Simulation summary

Compound, Space group, Method, Volume [Å³ per atom]
rhombohedral CaMo3P, R3m, r2SCAN meta-GGA, 18.9
monoclinic CoInO5Te, P21, r2SCAN+U+rVV10, 11.8
monoclinic Ba5NiO2, C2/m, r2SCAN meta-GGA, 44.9
monoclinic MnN4PrZn3, P21/m, r2SCAN meta-GGA, 12.5
BaCuGaP2, P21/c, r2SCAN meta-GGA, 20.5
monoclinic CuV, P21/m, r2SCAN meta-GGA, 12.6
triclinic InNZn2, P1, r2SCAN meta-GGA, 15.4
monoclinic F2NRu, C2/c, r2SCAN+rVV10, 12.1